DFT results

At the MACE-MPA-0 (machine-learned potential) level, BaMgPd2 (R-3m) shows a volume of 26 Å³ per atom.
According to PBEsol, Ag₃As₁₁ (Cm, no. 8) (-1% biaxial strain in the (001) plane) has a volume of 24 Å³ per atom.
At the PBEsol level, Cd₃SSe₂ (Immm, no. 71) shows a volume of 21 Å³ per atom.
At the r2SCAN level, Y₂InGe (Amm2, no. 38) shows a volume of 25 Å³ per atom.
At the PBEsol level, ZrTi₃O₂S₂ (P3m1, no. 156) shows a volume of 12 Å³ per atom.
At the r2SCAN level, Cs₂Pd₃Se₄ (Fmmm, no. 69) shows a volume of 30 Å³ per atom.
At the r2SCAN+rVV10 level, LaPtSi (I4₁md, no. 109) shows a volume of 22 Å³ per atom.
At the HSE06 level, LaRh₂In₂B (P4/mmm, no. 123) shows a volume of 19 Å³ per atom.